Relaxed structures from a DFT study of Cr at the coincidence interface of Mo(001) with TiN(001)

They can include metastable forms and reference structures, such as a clean host or a free molecule. Learned potentials proposed many of the starting structures, and made any amorphous part.

A periodic cell (CrMo73N36Ti36, net moment 0.9 μB), relaxed in r2SCAN with the first 26 atoms held:
146
Lattice="6.3013 6.3013 0 -6.3013 6.3013 0 -0.3913 -0.3913 23.6406" pbc="T T T"
Ti 0.128 2.231 19.224
N -2.032 6.373 19.151
Ti 2.118 4.221 19.257
N -4.114 4.291 19.339
Ti 0.077 6.375 19.267
Ti -2.03 8.482 19.267
Ti 2.101 8.51 19.252
Ti 0.106 10.506 19.252
Ti -2.035 4.213 19.351
N 0.045 4.298 19.352
N 4.235 4.281 19.358
N 2.178 6.338 19.358
Ti -4.191 6.37 19.351
Ti 4.269 6.372 19.354
N 0.043 8.448 19.354
N -4.107 8.45 19.352
N 0.029 0.049 19.465
N -2.054 2.132 19.465
Mo -3.588 4.816 21.495
Mo -0.289 4.812 21.5
Mo 2.977 5.08 21.509
Mo -3.592 8.115 21.5
Mo -0.277 8.128 21.508
Mo -0.518 1.585 21.584
Mo 3.044 7.966 21.555
Mo -0.438 11.449 21.555
Mo 0.065 2.174 0.997
Mo -3.09 5.321 0.984
Mo 0.052 5.324 0.978
Mo 3.191 5.301 0.986
Mo -3.084 8.463 0.981
Mo 0.046 8.456 0.979
Mo 3.189 8.473 1.001
Mo 0.061 11.6 1.001
Mo -1.525 3.749 2.539
Mo 1.629 3.742 2.527
Mo -4.666 6.889 2.537
Mo -1.522 6.891 2.518
Mo 1.62 6.888 2.538
Mo -1.524 10.033 2.535
Mo 1.627 10.039 2.544
Mo 4.776 6.889 2.583
Mo 0.052 2.169 4.129
Mo -3.101 5.318 4.144
Mo 0.049 5.325 4.138
Mo 3.2 5.315 4.144
Mo -3.092 8.467 4.14
Mo 0.051 8.466 4.148
Mo 3.193 8.469 4.147
Mo 0.052 11.609 4.148
Mo -1.533 3.751 5.697
Mo 1.633 3.751 5.679
Mo -4.673 6.888 5.682
Mo -1.53 6.888 5.707
Mo 1.63 6.889 5.712
Mo 4.767 6.884 5.697
Mo -1.528 10.048 5.708
Mo 1.629 10.047 5.713
Mo 0.035 2.185 7.212
Mo -3.092 5.313 7.309
Mo 0.029 5.339 7.308
Mo 3.196 5.32 7.299
Mo -3.067 8.472 7.298
Mo 0.05 8.464 7.263
Mo 3.181 8.49 7.306
Mo 0.049 11.588 7.299
Cr -1.391 3.613 8.721
Mo 1.475 3.631 8.746
Mo -4.799 7.02 8.743
Mo 4.889 7.045 8.749
Mo -1.609 6.783 8.887
Mo 1.715 6.802 8.881
Mo -1.618 10.135 8.88
Mo 1.743 10.132 8.881
Mo 0.055 8.477 9.98
Mo 0.023 2.191 10.529
Mo 0.058 5.67 10.619
Mo -2.744 8.467 10.615
Mo 2.859 8.465 10.611
Mo 0.056 11.263 10.614
Mo -2.144 4.36 10.943
Mo 2.294 4.391 10.998
Mo -4.001 6.214 10.982
Mo 4.132 6.226 11.003
Ti 0.063 8.46 12.541
N 0.062 6.347 12.813
N -2.051 8.458 12.816
N 2.175 8.457 12.826
N 0.061 10.572 12.834
N 0.059 2.153 12.882
Ti 0.063 0.113 12.972
Ti -1.983 2.159 12.971
Ti 2.104 2.157 12.976
Ti -4.195 4.198 12.99
Ti 0.062 4.199 12.974
N -2.039 4.258 12.987
N 2.164 4.262 13.023
N -4.136 6.355 13.005
Ti -1.981 6.413 12.978
Ti 2.104 6.419 13
N 4.26 6.357 13.027
Ti -1.978 10.5 13
Ti -2.037 4.254 15.034
Ti -4.145 6.36 15.037
N -2.043 6.357 15.028
Ti 0.062 6.387 15.037
Ti -2.013 8.462 15.04
N 0.062 8.461 15.026
N -2.052 2.159 15.082
Ti 0.06 2.16 15.117
N -4.137 4.262 15.057
N 0.058 4.272 15.07
Ti 2.156 4.254 15.06
N 4.262 4.263 15.066
N -6.24 6.349 15.084
N 2.164 6.361 15.064
Ti 4.267 6.364 15.061
N -4.128 8.457 15.07
Ti 2.134 8.463 15.064
Ti 0.062 10.534 15.066
Ti 0.043 0.056 17.242
Ti -2.046 2.143 17.241
N 0.057 2.159 17.188
N -2.043 4.249 17.2
Ti -4.124 4.278 17.174
Ti 0.039 4.282 17.192
N 2.16 4.261 17.183
Ti 4.262 4.286 17.194
N -4.153 6.359 17.203
Ti -2.048 6.355 17.181
N 0.066 6.364 17.177
Ti 2.184 6.363 17.193
N 4.264 6.366 17.224
Ti -4.122 8.441 17.192
Ti 0.047 8.449 17.198
N -2.038 8.469 17.177
N 2.16 8.463 17.179
N 0.061 10.562 17.18
Mo 1.239 3.346 22.994
Mo -1.911 3.368 23.032
Mo -5.04 6.498 23.031
Mo -1.914 6.494 22.951
Mo 1.221 6.499 22.994
Mo -1.908 9.63 22.992
Mo 1.231 9.638 23.004
Mo 4.382 6.489 23.18

A periodic cell (CrMo73N36Ti36, net moment 1 μB), relaxed in r2SCAN with the first 26 atoms held:
146
Lattice="6.3013 6.3013 0 -6.3013 6.3013 0 -0.3913 -0.3913 23.6406" pbc="T T T"
Ti 0.128 2.231 19.224
N -2.032 6.373 19.151
Ti 2.118 4.221 19.257
N -4.114 4.291 19.339
Ti 0.077 6.375 19.267
Ti -2.03 8.482 19.267
Ti 2.101 8.51 19.252
Ti 0.106 10.506 19.252
Ti -2.035 4.213 19.351
N 0.045 4.298 19.352
N 4.235 4.281 19.358
N 2.178 6.338 19.358
Ti -4.191 6.37 19.351
Ti 4.269 6.372 19.354
N 0.043 8.448 19.354
N -4.107 8.45 19.352
N 0.029 0.049 19.465
N -2.054 2.132 19.465
Mo -3.588 4.816 21.495
Mo -0.289 4.812 21.5
Mo 2.977 5.08 21.509
Mo -3.592 8.115 21.5
Mo -0.277 8.128 21.508
Mo -0.518 1.585 21.584
Mo 3.044 7.966 21.555
Mo -0.438 11.449 21.555
Mo 0.071 2.174 0.996
Mo -3.084 5.322 0.984
Mo 0.059 5.324 0.978
Mo 3.198 5.3 0.985
Mo -3.079 8.463 0.98
Mo 0.052 8.456 0.979
Mo 3.194 8.472 1.002
Mo 0.068 11.6 1.001
Mo -1.515 3.749 2.534
Mo 1.639 3.742 2.532
Mo -4.657 6.889 2.534
Mo -1.513 6.891 2.52
Mo 1.629 6.888 2.535
Mo -1.516 10.034 2.535
Mo 1.636 10.04 2.545
Mo 4.786 6.889 2.585
Mo 0.065 2.169 4.128
Mo -3.088 5.317 4.144
Mo 0.063 5.326 4.138
Mo 3.212 5.316 4.144
Mo -3.08 8.468 4.14
Mo 0.062 8.466 4.148
Mo 3.206 8.468 4.149
Mo 0.063 11.61 4.148
Mo -1.517 3.75 5.681
Mo 1.649 3.753 5.695
Mo -4.657 6.887 5.679
Mo -1.515 6.89 5.71
Mo 1.645 6.889 5.709
Mo 4.783 6.886 5.699
Mo 1.641 10.046 5.711
Mo -1.516 10.05 5.71
Mo 0.081 2.184 7.21
Mo -3.079 5.324 7.302
Mo 0.086 5.341 7.307
Mo 3.21 5.311 7.303
Mo -3.064 8.49 7.306
Mo 0.06 8.465 7.263
Mo 3.184 8.472 7.298
Mo 0.069 11.588 7.299
Mo -1.355 3.633 8.745
Cr 1.513 3.615 8.721
Mo -4.771 7.047 8.743
Mo 4.917 7.02 8.749
Mo -1.598 6.807 8.886
Mo 1.727 6.778 8.883
Mo -1.626 10.131 8.885
Mo 1.737 10.139 8.877
Mo 0.074 8.477 9.978
Mo 0.086 2.185 10.532
Mo 0.068 5.668 10.618
Mo -2.746 8.471 10.61
Mo 2.86 8.463 10.614
Mo 0.061 11.264 10.613
Mo 2.26 4.365 10.95
Mo -2.18 4.386 10.995
Mo -4.018 6.224 10.996
Mo 4.115 6.217 10.99
Ti 0.058 8.46 12.54
N 0.056 6.347 12.812
N -2.057 8.459 12.809
N 2.169 8.456 12.833
N 0.052 10.572 12.834
N 0.051 2.153 12.884
Ti 0.051 0.112 12.972
Ti -1.99 2.154 12.973
Ti 2.097 2.161 12.975
Ti -4.208 4.195 13.001
Ti 0.057 4.199 12.974
N -2.048 4.261 13.014
N 2.156 4.259 12.998
N -4.144 6.357 13.015
Ti -1.985 6.42 12.986
Ti 2.1 6.414 12.991
N 4.253 6.355 13.019
Ti -1.99 10.503 12.989
Ti -2.042 4.253 15.042
Ti -4.151 6.361 15.042
N -2.046 6.358 15.034
Ti 0.059 6.387 15.037
Ti -2.017 8.464 15.037
N 0.057 8.461 15.026
N -2.056 2.157 15.083
Ti 0.056 2.16 15.117
N -4.143 4.262 15.065
N 0.055 4.272 15.07
Ti 2.152 4.254 15.054
N 4.256 4.263 15.059
N -6.246 6.348 15.084
N 2.16 6.359 15.059
Ti 4.261 6.363 15.057
N -4.132 8.459 15.069
Ti 2.13 8.461 15.067
Ti 0.055 10.534 15.066
Ti 0.04 0.056 17.242
Ti -2.048 2.142 17.242
N 0.056 2.159 17.188
N -2.045 4.249 17.204
Ti -4.127 4.278 17.175
Ti 0.038 4.282 17.192
N 2.158 4.261 17.179
Ti 4.259 4.286 17.193
N -4.156 6.36 17.205
Ti -2.05 6.355 17.182
N 0.064 6.364 17.177
Ti 2.182 6.362 17.192
N 4.261 6.365 17.222
Ti -4.124 8.442 17.192
Ti 0.044 8.449 17.198
N -2.041 8.47 17.176
N 2.158 8.462 17.181
N 0.058 10.562 17.18
Mo 1.243 3.347 22.996
Mo -1.908 3.369 23.03
Mo -5.037 6.498 23.03
Mo -1.911 6.494 22.953
Mo 1.224 6.499 22.992
Mo -1.905 9.63 22.993
Mo 1.234 9.638 23.004
Mo 4.385 6.489 23.181

A periodic cell (CrMo73N36Ti36, net moment 2.6 μB), relaxed in r2SCAN with the first 26 atoms held:
146
Lattice="6.3013 6.3013 0 -6.3013 6.3013 0 -0.3913 -0.3913 23.6406" pbc="T T T"
Ti 0.128 2.231 19.224
N -2.032 6.373 19.151
Ti 2.118 4.221 19.257
N -4.114 4.291 19.339
Ti 0.077 6.375 19.267
Ti -2.03 8.482 19.267
Ti 2.101 8.51 19.252
Ti 0.106 10.506 19.252
Ti -2.035 4.213 19.351
N 0.045 4.298 19.352
N 4.235 4.281 19.358
N 2.178 6.338 19.358
Ti -4.191 6.37 19.351
Ti 4.269 6.372 19.354
N 0.043 8.448 19.354
N -4.107 8.45 19.352
N 0.029 0.049 19.465
N -2.054 2.132 19.465
Mo -3.588 4.816 21.495
Mo -0.289 4.812 21.5
Mo 2.977 5.08 21.509
Mo -3.592 8.115 21.5
Mo -0.277 8.128 21.508
Mo -0.518 1.585 21.584
Mo 3.044 7.966 21.555
Mo -0.438 11.449 21.555
Mo 0.068 2.171 0.991
Mo -3.087 5.318 0.98
Mo 0.055 5.322 0.973
Mo 3.195 5.298 0.981
Mo -3.081 8.459 0.975
Mo 0.049 8.453 0.973
Mo 3.192 8.469 0.996
Mo 0.065 11.596 0.995
Mo -1.52 3.745 2.526
Mo 1.635 3.738 2.518
Mo -4.661 6.884 2.526
Mo -1.517 6.887 2.512
Mo 1.624 6.885 2.53
Mo -1.52 10.029 2.53
Mo 1.631 10.035 2.538
Mo 4.78 6.883 2.574
Mo 0.058 2.163 4.116
Mo -3.093 5.312 4.137
Mo 0.057 5.32 4.127
Mo 3.206 5.309 4.137
Mo -3.086 8.462 4.128
Mo 0.056 8.461 4.136
Mo 3.199 8.463 4.136
Mo 0.058 11.603 4.136
Mo -1.525 3.743 5.668
Mo 1.641 3.745 5.664
Mo -4.663 6.879 5.666
Mo -1.521 6.884 5.701
Mo 1.637 6.884 5.704
Mo 4.773 6.877 5.683
Mo -1.521 10.041 5.705
Mo 1.634 10.039 5.707
Mo 0.058 2.162 7.193
Mo 0.055 8.461 7.249
Mo -3.091 5.313 7.294
Mo 0.058 5.345 7.286
Mo 3.209 5.31 7.29
Mo -3.061 8.463 7.285
Mo 3.176 8.463 7.285
Mo 0.059 11.582 7.287
Mo -1.397 3.621 8.724
Mo 1.518 3.621 8.722
Mo -4.784 7.006 8.722
Mo 4.899 7.004 8.726
Mo -1.6 6.806 8.884
Mo 1.718 6.8 8.881
Mo -1.605 10.123 8.883
Mo 1.722 10.124 8.879
Mo 0.064 8.469 9.975
Mo 0.062 5.645 10.606
Mo -2.771 8.464 10.598
Mo 2.885 8.46 10.598
Mo 0.058 11.291 10.595
Cr 0.06 2.16 10.746
Mo -2.184 4.399 10.989
Mo 2.297 4.404 10.992
Mo -4.006 6.218 10.989
Mo 4.12 6.221 10.997
Ti 0.06 8.462 12.563
N 0.059 6.348 12.817
N -2.056 8.462 12.813
N 2.172 8.46 12.831
N 0.056 10.575 12.833
N 0.055 2.157 12.884
Ti 0.058 0.106 12.989
Ti -1.997 2.161 12.99
Ti 2.11 2.163 12.994
Ti -4.208 4.195 13.003
Ti 0.06 4.212 12.994
N -2.048 4.266 13.01
N 2.164 4.267 13.019
N -4.138 6.357 13.011
Ti -1.978 6.426 12.991
Ti 2.097 6.426 13.004
N 4.255 6.357 13.023
Ti -1.978 10.499 13.002
Ti -2.039 4.255 15.04
Ti -4.149 6.364 15.04
N -2.045 6.36 15.037
Ti 0.06 6.387 15.044
Ti -2.016 8.465 15.044
N 0.06 8.463 15.032
N -2.054 2.16 15.089
Ti 0.058 2.161 15.12
N -4.14 4.264 15.066
N 0.056 4.275 15.077
Ti 2.154 4.256 15.059
N 4.259 4.265 15.067
N -6.243 6.35 15.09
N 2.162 6.362 15.068
Ti 4.265 6.367 15.059
N -4.129 8.46 15.076
Ti 2.133 8.464 15.07
Ti 0.058 10.537 15.07
Ti 0.041 0.057 17.244
Ti -2.047 2.144 17.244
N 0.057 2.16 17.191
N -2.044 4.25 17.207
Ti -4.126 4.279 17.177
Ti 0.039 4.283 17.194
N 2.159 4.262 17.184
Ti 4.26 4.287 17.196
N -4.155 6.361 17.207
Ti -2.05 6.355 17.183
N 0.065 6.365 17.18
Ti 2.183 6.364 17.195
N 4.263 6.366 17.226
Ti -4.123 8.443 17.193
Ti 0.046 8.45 17.201
N -2.039 8.47 17.179
N 2.159 8.464 17.183
N 0.059 10.563 17.182
Mo -1.912 6.493 22.948
Mo 1.241 3.344 22.99
Mo -1.909 3.368 23.027
Mo -5.038 6.496 23.026
Mo 1.223 6.498 22.99
Mo -1.907 9.629 22.99
Mo 1.233 9.637 23.001
Mo 4.384 6.488 23.176

A slab (CrMo74N36Ti36, net moment 2.7 μB), relaxed in r2SCAN with the first 26 atoms held:
147
Lattice="6.3013 6.3013 0 -6.3013 6.3013 0 0 0 35.49" pbc="T T F"
Ti 0.128 2.231 12.841
N -2.032 6.373 12.768
Ti 2.118 4.221 12.874
Ti 0.077 6.375 12.884
Ti -2.03 8.482 12.884
Ti 2.101 8.51 12.869
Ti 0.106 10.506 12.869
Ti -2.035 4.213 12.968
N -4.114 4.291 12.956
N 0.045 4.298 12.969
N 4.235 4.281 12.975
N 2.178 6.338 12.975
Ti -4.191 6.37 12.968
Ti 4.269 6.372 12.971
N 0.043 8.448 12.971
N -4.107 8.45 12.969
N 0.029 0.049 13.082
N -2.054 2.132 13.082
Mo -3.588 4.816 15.112
Mo -0.289 4.812 15.117
Mo 2.977 5.08 15.126
Mo -3.592 8.115 15.117
Mo -0.277 8.128 15.126
Mo -0.518 1.585 15.201
Mo 3.044 7.966 15.172
Mo -0.438 11.449 15.172
N 0.052 2.156 6.526
N -2.043 4.259 6.495
N 2.16 4.264 6.509
N -4.146 6.362 6.495
N 0.057 6.362 6.499
N 4.257 6.361 6.512
N -2.044 8.463 6.498
N 2.162 8.458 6.517
N 0.053 10.567 6.518
Ti 0.056 0.059 6.684
Ti -2.045 2.161 6.684
Ti 2.158 2.158 6.675
Ti -4.143 4.262 6.677
Ti 0.055 4.262 6.675
Ti 4.256 4.261 6.679
Ti -2.044 6.361 6.652
Ti 2.158 6.36 6.679
Ti 0.056 8.46 6.673
N -2.045 6.361 8.646
N 0.056 0.06 8.691
N -2.043 2.16 8.691
Ti 0.06 2.164 8.718
N 2.158 2.157 8.674
N -4.142 4.264 8.68
Ti -2.045 4.257 8.668
N 0.053 4.262 8.674
Ti 2.15 4.254 8.69
N 4.259 4.261 8.679
Ti -4.149 6.361 8.668
Ti 0.061 6.362 8.677
N 2.158 6.363 8.679
Ti 4.259 6.363 8.692
Ti -2.043 8.465 8.676
N 0.055 8.46 8.669
Ti 2.152 8.468 8.702
Ti 0.063 10.557 8.701
Ti 0.039 0.058 10.831
Ti -2.046 2.143 10.833
N 0.057 2.162 10.809
N -2.043 4.249 10.832
Ti -4.121 4.285 10.791
Ti 0.038 4.279 10.782
N 2.155 4.259 10.808
Ti 4.254 4.294 10.809
Ti -2.057 6.348 10.799
N -4.156 6.362 10.831
N 0.064 6.363 10.81
Ti 2.19 6.358 10.807
Ti -4.126 8.443 10.782
N -2.042 8.47 10.811
Ti 0.046 8.452 10.769
N 2.158 8.463 10.813
N 0.058 10.563 10.813
N 4.263 6.367 10.853
Mo 1.242 3.347 16.612
Mo -1.913 6.491 16.563
Mo 1.224 6.498 16.613
Mo -1.906 9.628 16.61
Mo 1.233 9.637 16.624
Mo -1.909 3.366 16.652
Mo -5.039 6.496 16.651
Mo 4.383 6.487 16.804
Mo -3.48 4.924 18.234
Mo -0.338 4.931 18.229
Mo 2.801 4.906 18.235
Mo -3.475 8.068 18.231
Mo -0.343 8.061 18.227
Mo 2.795 8.078 18.248
Mo -0.325 1.779 18.26
Mo -0.327 11.202 18.25
Mo 1.239 3.344 19.79
Mo -1.913 3.351 19.804
Mo -5.056 6.493 19.8
Mo -1.912 6.495 19.769
Mo 1.232 6.491 19.797
Mo -1.916 9.637 19.787
Mo 1.237 9.644 19.802
Mo 4.389 6.492 19.85
Mo -0.336 1.769 21.397
Mo -3.486 4.92 21.384
Mo -0.337 4.919 21.38
Mo 2.811 4.918 21.389
Mo -3.487 8.068 21.385
Mo -0.342 8.069 21.373
Mo 2.813 8.069 21.387
Mo -0.336 11.217 21.391
Mo 1.238 3.345 22.94
Mo -5.066 6.492 22.948
Mo -1.913 3.343 22.962
Mo -1.912 6.493 22.954
Mo 1.238 6.497 22.976
Mo 4.387 6.496 22.968
Mo -1.911 9.646 22.951
Mo 1.239 9.643 22.97
Mo -0.357 1.774 24.536
Mo -3.477 4.904 24.534
Mo -0.348 4.937 24.527
Mo 2.808 4.925 24.536
Mo -3.466 8.062 24.529
Mo -0.33 8.064 24.505
Mo 2.798 8.076 24.52
Mo -0.334 11.205 24.525
Mo -1.927 3.347 26.146
Mo 1.232 3.352 26.064
Mo -5.055 6.488 26.075
Mo -1.892 6.502 26.148
Mo 4.372 6.504 26.117
Mo -1.897 9.624 26.129
Mo 1.239 6.505 26.169
Mo 1.232 9.631 26.152
Mo -0.438 8.115 27.518
Mo -0.251 4.822 27.591
Mo -3.558 5.006 27.589
Mo 2.894 8.038 27.557
Mo -0.295 11.247 27.623
Mo -0.274 1.776 27.676
Mo 2.78 4.847 27.654
Mo -3.564 8.084 27.656
Mo 1.305 3.36 29.004
Mo -5.15 6.471 29.002
Cr 4.423 6.426 29.102

A slab (CrMo73N36Ti36, net moment 2.1 μB), relaxed in r2SCAN with the first 26 atoms held:
146
Lattice="6.3013 6.3013 0 -6.3013 6.3013 0 0 0 35.49" pbc="T T F"
Ti 0.128 2.231 12.841
N -2.032 6.373 12.768
Ti 2.118 4.221 12.874
Ti 0.077 6.375 12.884
Ti -2.03 8.482 12.884
Ti 2.101 8.51 12.869
Ti 0.106 10.506 12.869
Ti -2.035 4.213 12.968
N -4.114 4.291 12.956
N 0.045 4.298 12.969
N 4.235 4.281 12.975
N 2.178 6.338 12.975
Ti -4.191 6.37 12.968
Ti 4.269 6.372 12.971
N 0.043 8.448 12.971
N -4.107 8.45 12.969
N 0.029 0.049 13.082
N -2.054 2.132 13.082
Mo -3.588 4.816 15.112
Mo -0.289 4.812 15.117
Mo 2.977 5.08 15.126
Mo -3.592 8.115 15.117
Mo -0.277 8.128 15.126
Mo -0.518 1.585 15.201
Mo 3.044 7.966 15.172
Mo -0.438 11.449 15.172
N 0.052 2.156 6.526
N -2.043 4.259 6.495
N 2.16 4.264 6.509
N -4.146 6.362 6.495
N 0.057 6.361 6.499
N 4.257 6.361 6.512
N -2.044 8.463 6.499
N 2.162 8.458 6.517
N 0.053 10.567 6.517
Ti 0.056 0.059 6.685
Ti -2.045 2.161 6.684
Ti 2.158 2.158 6.675
Ti -4.143 4.262 6.677
Ti 0.055 4.262 6.675
Ti 4.256 4.261 6.679
Ti -2.044 6.361 6.652
Ti 2.158 6.36 6.679
Ti 0.056 8.46 6.673
N -2.045 6.361 8.646
N 0.056 0.06 8.691
N -2.043 2.16 8.691
Ti 0.06 2.164 8.718
N 2.158 2.157 8.674
N -4.142 4.264 8.68
Ti -2.045 4.257 8.668
N 0.053 4.262 8.674
Ti 2.15 4.254 8.69
N 4.259 4.261 8.679
Ti -4.149 6.361 8.668
Ti 0.061 6.362 8.677
N 2.157 6.363 8.679
Ti 4.259 6.363 8.692
Ti -2.043 8.465 8.676
N 0.055 8.46 8.669
Ti 2.152 8.468 8.702
Ti 0.062 10.557 8.701
Ti 0.039 0.058 10.831
Ti -2.046 2.143 10.833
N 0.057 2.161 10.809
N -2.043 4.249 10.832
Ti -4.12 4.285 10.791
Ti 0.038 4.279 10.782
N 2.155 4.259 10.808
Ti 4.254 4.294 10.808
Ti -2.057 6.348 10.799
N -4.156 6.362 10.831
N 0.064 6.363 10.81
Ti 2.19 6.358 10.807
Ti -4.126 8.443 10.782
N -2.042 8.47 10.81
Ti 0.046 8.452 10.77
N 2.158 8.463 10.813
N 0.058 10.563 10.813
N 4.263 6.367 10.853
Mo 1.245 3.346 16.614
Mo -1.911 6.49 16.564
Mo 1.226 6.498 16.614
Mo -1.904 9.628 16.613
Mo 1.235 9.636 16.625
Mo -1.906 3.365 16.654
Mo -5.037 6.496 16.653
Mo 4.386 6.486 16.807
Mo -3.476 4.923 18.233
Mo -0.334 4.929 18.23
Mo 2.807 4.905 18.234
Mo -3.471 8.067 18.23
Mo -0.339 8.06 18.228
Mo 2.8 8.077 18.247
Mo -0.322 11.2 18.248
Mo -0.32 1.778 18.257
Mo -1.906 3.35 19.807
Mo 1.246 3.342 19.794
Mo -5.048 6.491 19.807
Mo -1.905 6.492 19.77
Mo 1.237 6.489 19.796
Mo -1.909 9.634 19.793
Mo 1.243 9.641 19.808
Mo 4.396 6.49 19.854
Mo -0.329 1.767 21.391
Mo -3.48 4.915 21.379
Mo -0.329 4.918 21.381
Mo 2.819 4.915 21.385
Mo -3.478 8.066 21.381
Mo -0.333 8.064 21.375
Mo 2.822 8.067 21.383
Mo -0.327 11.214 21.386
Mo 1.247 3.34 22.941
Mo -1.905 6.49 22.948
Mo -1.905 3.339 22.964
Mo -5.055 6.486 22.964
Mo 1.248 6.495 22.973
Mo 4.398 6.49 22.974
Mo -1.903 9.642 22.959
Mo 1.247 9.639 22.979
Mo -0.337 1.759 24.528
Mo -3.478 4.9 24.521
Mo -0.336 4.931 24.527
Mo 2.829 4.927 24.526
Mo -3.465 8.058 24.527
Mo -0.321 8.067 24.517
Mo 2.815 8.069 24.517
Mo -0.326 11.201 24.521
Mo -1.915 3.333 26.136
Mo 1.249 3.35 26.063
Mo -5.052 6.467 26.125
Mo -1.895 6.484 26.131
Mo 4.391 6.485 26.14
Mo -1.888 9.633 26.133
Mo 1.249 6.513 26.168
Mo 1.25 9.639 26.183
Mo -0.479 8.016 27.534
Mo 2.958 8.027 27.529
Mo -0.291 1.835 27.619
Mo 2.751 4.839 27.59
Mo -0.253 4.855 27.589
Mo -3.486 4.951 27.56
Mo -3.502 8.129 27.619
Mo -0.312 11.248 27.559
Mo 1.251 3.287 28.983
Cr -5.048 6.532 29.085

A slab (CrMo73N36Ti36), relaxed in r2SCAN with the first 26 atoms held:
146
Lattice="6.3013 6.3013 0 -6.3013 6.3013 0 0 0 35.49" pbc="T T F"
Ti 0.128 2.231 12.841
N -2.032 6.373 12.768
Ti 2.118 4.221 12.874
Ti 0.077 6.375 12.884
Ti -2.03 8.482 12.884
Ti 2.101 8.51 12.869
Ti 0.106 10.506 12.869
Ti -2.035 4.213 12.968
N -4.114 4.291 12.956
N 0.045 4.298 12.969
N 4.235 4.281 12.975
N 2.178 6.338 12.975
Ti -4.191 6.37 12.968
Ti 4.269 6.372 12.971
N 0.043 8.448 12.971
N -4.107 8.45 12.969
N 0.029 0.049 13.082
N -2.054 2.132 13.082
Mo -3.588 4.816 15.112
Mo -0.289 4.812 15.117
Mo 2.977 5.08 15.126
Mo -3.592 8.115 15.117
Mo -0.277 8.128 15.126
Mo -0.518 1.585 15.201
Mo 3.044 7.966 15.172
Mo -0.438 11.449 15.172
N 0.052 2.156 6.526
N -2.043 4.259 6.495
N 2.16 4.264 6.509
N -4.146 6.362 6.495
N 0.057 6.361 6.499
N 4.258 6.361 6.512
N -2.044 8.463 6.499
N 2.162 8.458 6.517
N 0.053 10.567 6.518
Ti 0.056 0.059 6.685
Ti -2.045 2.161 6.684
Ti 2.158 2.158 6.675
Ti -4.143 4.263 6.677
Ti 0.055 4.262 6.675
Ti 4.256 4.261 6.679
Ti -2.044 6.361 6.652
Ti 2.158 6.36 6.679
Ti 0.055 8.46 6.673
N -2.045 6.361 8.646
N 0.056 0.06 8.691
N -2.043 2.16 8.691
Ti 0.06 2.164 8.717
N -4.142 4.264 8.68
Ti -2.045 4.257 8.668
N 0.053 4.262 8.674
Ti 2.15 4.254 8.69
N 4.258 4.261 8.679
Ti -4.149 6.361 8.668
Ti 0.061 6.362 8.677
N 2.158 6.363 8.679
Ti 4.259 6.363 8.692
N -4.143 8.458 8.674
Ti -2.043 8.465 8.676
N 0.055 8.46 8.669
Ti 2.152 8.468 8.702
Ti 0.063 10.557 8.701
Ti 0.039 0.058 10.831
Ti -2.046 2.143 10.833
N 0.057 2.161 10.809
N -2.043 4.249 10.832
Ti -4.12 4.285 10.791
Ti 0.038 4.279 10.782
N 2.155 4.259 10.808
Ti 4.254 4.294 10.809
Ti -2.057 6.348 10.798
N -4.156 6.362 10.831
N 0.064 6.363 10.81
Ti 2.19 6.358 10.807
Ti -4.126 8.443 10.782
N -2.042 8.47 10.811
Ti 0.046 8.452 10.769
N 2.159 8.463 10.813
N 0.058 10.563 10.813
N 4.263 6.367 10.853
Mo 1.24 3.346 16.614
Mo -1.915 6.49 16.564
Mo 1.222 6.498 16.613
Mo -1.908 9.627 16.61
Mo 1.23 9.637 16.625
Mo -1.911 3.365 16.652
Mo -5.041 6.496 16.653
Mo 4.382 6.487 16.806
Mo -3.484 4.924 18.235
Mo -0.341 4.93 18.229
Mo 2.799 4.906 18.232
Mo -3.478 8.067 18.232
Mo -0.346 8.061 18.227
Mo 2.792 8.078 18.246
Mo -0.328 1.777 18.259
Mo -0.33 11.201 18.25
Mo 1.235 3.342 19.791
Mo -1.915 3.351 19.804
Mo -5.059 6.491 19.804
Mo -1.917 6.494 19.768
Mo 1.227 6.49 19.797
Mo -1.919 9.636 19.788
Mo 1.233 9.642 19.805
Mo 4.386 6.491 19.854
Mo -0.341 1.767 21.394
Mo -3.492 4.917 21.385
Mo -0.343 4.918 21.378
Mo 2.807 4.914 21.382
Mo -3.492 8.067 21.384
Mo -0.347 8.067 21.373
Mo 2.809 8.068 21.381
Mo -0.341 11.217 21.393
Mo 1.232 3.339 22.939
Mo -1.921 6.489 22.949
Mo -1.92 3.339 22.958
Mo -5.07 6.49 22.962
Mo 1.233 6.494 22.972
Mo 4.386 6.489 22.974
Mo -1.918 9.642 22.951
Mo 1.232 9.643 22.977
Mo -0.349 1.748 24.533
Mo -3.509 4.92 24.538
Mo -0.352 4.93 24.518
Mo 2.81 4.926 24.516
Mo -3.487 8.047 24.532
Mo -0.338 8.068 24.502
Mo 2.798 8.069 24.502
Mo -0.329 11.219 24.537
Mo 1.231 3.335 26.044
Mo -1.944 3.332 26.128
Cr -5.07 6.466 26.058
Mo -1.907 6.505 26.124
Mo 4.365 6.505 26.128
Mo -1.896 9.632 26.122
Mo 1.229 6.506 26.167
Mo 1.23 9.628 26.157
Mo -3.592 5.041 27.54
Mo -0.471 8.075 27.509
Mo 2.917 8.075 27.507
Mo -0.247 11.345 27.541
Mo -0.242 1.748 27.595
Mo -0.278 4.816 27.579
Mo 2.731 4.804 27.581
Mo -3.595 8.044 27.594
Mo -5.071 6.49 28.935
Mo 1.226 3.357 28.966
